With r2SCAN, we obtain for the Cl(C)–V(Si) complex in 4H-SiC (in its lowest form at each charge) (remark: not checked against measurements) a lowest principal value of the elastic dipole (positive if it expands the crystal) (charge 0) of 7.1 eV, a middle principal value of the elastic dipole (positive if it expands the crystal) (charge 0) of 10.7 eV and a highest principal value of the elastic dipole (positive if it expands the crystal) (charge 0) of 15.4 eV.